3C-SiC in F-43m, Ca-on-C substitution, defect charge +3, 1 unpaired spin, with off-site relaxation of Ca | DFT (r2SCAN) | smallest eigenvalue of the on-site force-constant matrix of Ca: 4.9 eV/Å² | intermediate principal on-site spring constant k_mid of calcium: 14.1 eV/Å² | maximum principal value of the onsite force-constant tensor Φii of the calcium atom: 21.5 eV/Å²